Calculated properties

Within MACE-MPA-0+D3(BJ) (machine-learned potential), an atomically thin sheet of Ge2AsP is found to have an alloy formation energy referenced to the corresponding GeP and GeAs sheets of -5.201 meV per atom.